{"compound": "Wulff-shaped particle of α-PbO2-type (Pbcn) TiO2", "system": "with water at a chemical potential of -1.5 eV from a free molecule's energy at 0 K, from bulk and surface energies alone", "method": "r2SCAN+rVV10", "remark": "this method missed its lab check; probably wrong, as the bulk phases come out in the wrong order", "equivalent sphere diameter above which it is more stable than the rutile (P42/mnm) phase (at that phase's density) [nm]": 20}